Calculated properties

We ran r²SCAN on the (100) surface of MoNi2Pt (I-4m2) (film thickness 3.6 Å) and found that its electronic DOS in a window of about ±0.2 eV centered on the Fermi energy is 1.175 states/eV per atom.

When the (100) surface of SrCuZnGe2 (P4/nmm) (6.4 Å film) is calculated with HSE03 (remark: doubtful), the electronic DOS in a window of about ±0.2 eV centered on the Fermi energy is 0.393 states/eV per atom.